Simulation summary

(001) calcium metagermanate perovskite surface (Pnma, orthorhombic), film thickness 5.3 Å by rigid-ion Morse (force field) (remark: doubtful) -> surface energy σ 1.65 J m⁻²
(110) AuInSn surface (F-43m, cubic), film thickness 11.7 Å by PET-OMat-S (machine-learned potential) -> surface energy σ 0.42 J m⁻²
MgTiAuAg (F-43m), (110) surface, 11.4 Å film by DFT-LDA (remark: doubtful: it includes the strain energy of another functional's geometry) -> surface energy σ 1.46 J m⁻²
(001) Mg3Pd3Ga2 surface (Cmcm, orthorhombic), film thickness 19.6 Å by DFT (PBEsol) -> surface energy σ 1.17 J m⁻²
(100) Ti2Zn5Si surface (Pbam, orthorhombic), film thickness 13.7 Å by rev-vdW-DF2 (remark: doubtful: it includes the strain energy of another functional's geometry) -> surface energy σ 2.02 J m⁻²
(10-10) NiAs-type palladium monotelluride surface, film thickness 14.4 Å by DFT (PBEsol) -> surface energy σ 0.56 J m⁻²
(11-20) Ti2GaC surface (R3m, rhombohedral), film thickness 7.6 Å by r2SCAN meta-GGA -> surface energy σ 2.44 J m⁻²
(11-20) Hf3VAl2C2 surface (P3m1, trigonal), film thickness 6.3 Å by PET-OMat-S (machine-learned potential) -> surface energy σ 2.06 J m⁻²
BeGeN2 (Pna21), (010) surface, 14.8 Å film by HSE06 hybrid DFT -> surface energy σ 2.10 J m⁻²
(11-20) CoAg3Cu2 surface (P3m1, trigonal), film thickness 5.4 Å by r2SCAN meta-GGA -> surface energy σ 1.19 J m⁻²
PdNiSn4 (P4/mmm), (101) surface, 11.0 Å film by MACE-MPA-0 (machine-learned potential) -> surface energy σ 0.53 J m⁻²
Pd6AuZn2 (Fmmm), (001) surface, 12.0 Å film by HSE06 hybrid DFT (remark: doubtful: it includes the strain energy of another functional's geometry) -> surface energy σ 1.46 J m⁻²